{"formula": "amorphous SiO2 with 4.1 OH per nm²", "case": "Si atom (in a molecule with no bond to the surface; bonded to 4 O) of intact adsorbed Si(OEt)4, coverage 0.69 per nm²", "xc": "HSE06 ΔSCF on r²SCAN+rVV10 geometries", "remark": "not checked against measurements; one small patch, and a learned potential made the glass; the surface is metastable, as it has a lower form", "core-level Si 2p3/2 binding-energy shift (relative to Si bonded to 4 O in gaseous Si(OEt)4) [eV]": 0.49}
{"formula": "Al2O3(0001) (α phase, clean surface)", "case": "Si atom (bonded to 3 H and N, and to O of the surface) of intact adsorbed trisilylamine, adsorbate coverage of 0.73 per nm²", "xc": "r²SCAN ΔSCF on r²SCAN+rVV10 geometries", "remark": "not checked against measurements; at best metastable, as a reacted form is lower", "Si 2p3/2 core-level shift (CLS) referenced to Si coordinated by 3 H and N in gas-phase SiH3(NSi2H6) [eV]": -0.15, "initial-state part of the Si 2p3/2 shift (relative to Si bonded to 3 H and N in gaseous SiH3(NSi2H6)) [eV]": 1.04, "final-state (screening) part of the Si 2p3/2 shift (relative to Si bonded to 3 H and N in gaseous SiH3(NSi2H6)) [eV]": -1.19}
{"formula": "hydroxylated monoclinic HfO2(-111), with 2.3 terminal OH and 2.3 bridging OH per nm²", "case": "Si atom (in C5H13O2Si; bonded to 2 O and C, and to 2 O of the surface) of the adsorbed product of the step O-H* + Si(nPr)(OMe)3 → O-Si(nPr)(OMe)2* + MeOH, coverage 0.76 per nm²", "xc": "r²SCAN ΔSCF on r²SCAN+rVV10 geometries", "remark": "not checked against measurements; the product may have lower forms", "core-level Si 2p3/2 binding-energy shift (relative to Si bonded to 3 O and C in gaseous Si(nPr)(OMe)3) [eV]": -0.34, "initial-state part of the Si 2p3/2 shift (relative to Si bonded to 3 O and C in gaseous Si(nPr)(OMe)3) [eV]": 1.09, "final-state (screening) part of the Si 2p3/2 shift (relative to Si bonded to 3 O and C in gaseous Si(nPr)(OMe)3) [eV]": -1.43}